Calculated properties

crystal & space group & system & theory & remark & result \\
\hline
VNi & P2$_{1}$/m & -0.8% uniaxial strain along [010] & SevenNet-l3i5 (machine-learned potential) & without LO-TO splitting & highest zone-center phonon frequency 281 cm-1 \\
YCoNiB$_{2}$ & I$\bar{4}$m2 & - & SevenNet-0 (machine-learned potential) & - & elastic constant C44 69.95 GPa; Poisson's ratio (Hill average) 0.281; longitudinal speed of sound in a polycrystal 6.175 km/s; transverse speed of sound in a polycrystal 3.411 km/s; elastic Debye temperature 494.8 K \\